unsupported (011) nanosheet comprising 8 cationic layers of orthorhombic Pca21-HfO<sub>2</sub>, polar c axis, coverage of 3 H<sub>2</sub>O per 37 Å² on each face by r2SCAN+rVV10 (remark: not checked against measurements) → mean cation–O bond length for 3-coordinate O on the negatively polarized surface 2.06 angstrom, mean net atomic charge from Bader analysis for oxygen bonded to 3 cations on the face at the negative end of the polarisation -1.28 e, mean bond length ⟨d⟩ between OH and its 1 cation neighbour on the face with negative bound charge 2.05 angstrom, average QTAIM charge of OH with 1 cation neighbor at the surface with negative polarization charge -0.66 e, mean metal–OH distance for OH bonded to 2 metal atoms at the negative polar face 2.15 angstrom, ⟨q<sub>Bader</sub>⟩ for OH coordinated by 2 cations on the negative polar face -0.70 e